* Tl3GdBr6 [C2, no. 5]: r2SCAN+rVV10 electrons per atom (filled shells, Tl 6s) 1.9, band centre from the valence band top (filled shells, Tl 6s) -3.42 eV, electrons per atom (filled shells, Tl 6p) 0.8, electrons per atom (filled shells, Gd 5d) 1.7, electrons per atom (filled shells, Gd 4f) 7.1, band centre from the valence band top (filled shells, Gd 4f) -4.19 eV
* ordered Hg0.25Cd0.75S [P-43m, no. 215]: r2SCAN+rVV10 gap slope with pressure 31.1 meV/GPa, computed gap slope with log volume -1.95 eV, computed least direct gap slope with log volume -1.95 eV, hydrostatic bulk modulus 62.8 GPa
* Na2Si2Se5 [Cmcm]: r2SCAN+rVV10 volume 26.3 Å³ per atom
* Ti4GeSi7 [P-1]: r²SCAN bulk modulus 132 GPa
* BaAg2SiTe2Se2 [C2, no. 5]: r2SCAN+rVV10 electrons per atom (filled shells, Ag 4d) 9.9, band centre from the valence band top (filled shells, Ag 4d) -4.66 eV, electrons per atom (filled shells, Ba 5p) 6.0, band centre from the valence band top (filled shells, Ba 5p) -14.20 eV, electrons per atom (filled shells, Si 3p) 2.4, electrons per atom (filled shells, Te 5s) 1.8
* Ca2Pd3GaGe4 [P-4m2, no. 115]: r²SCAN interband ε2 (0.5 eV) 85, interband ε2 (0.75 eV) 48, interband ε2 (1 eV) 23, interband ε2 (1.25 eV) 19, interband ε2 (1.5 eV) 15, interband ε2 (2 eV) 12
* Ti2Ir2BiSb [Pm, no. 6]: r2SCAN shifted to the HSE06 gap refractive index at long wavelengths 3.93, electronic permittivity 15.5, refractive index at 589 nm 4.94, birefringence at long wavelengths 0.005, birefringence at 589 nm 0.021, onset of direct absorption at 1 per μm 2.16 eV
* RhPd6Au [P4/mmm, no. 123]: r²SCAN nearest neighbours (Pd–Pd) 2.74 Å, nearest neighbours (Rh–Pd) 2.74 Å, nearest neighbours (Pd–Au) 2.78 Å
* Rb6IF12 [R-3, no. 148]: HSE06 computed least direct gap 0.11 eV, computed band gap with spin-orbit coupling 0.11 eV
* LaPdSn2 [P21/m, no. 11]: r²SCAN electrons per atom (filled shells, La 5d) 2.1, band centre from the Fermi level (filled shells, La 5d) -2.17 eV, electrons per atom (filled shells, La 4f) 0.2, band centre from the Fermi level (filled shells, La 4f) -1.47 eV, electrons per atom (filled shells, Pd 4d) 9.3, band centre from the Fermi level (filled shells, Pd 4d) -3.56 eV
* LiTlO2 [I41/amd, no. 141]: r²SCAN electron density of states mass 0.33 m_e, effective density of conduction states at 300 K 4.8e+18 per cm³, distance to the next conduction band 2.13 eV, hole mass 0.85 m_e, hole density of states mass 4.2 m_e, effective density of valence states at 300 K 2.2e+20 per cm³
* YbAgMo2O8 [I-4, no. 82]: HSE06 computed least direct gap 3.00 eV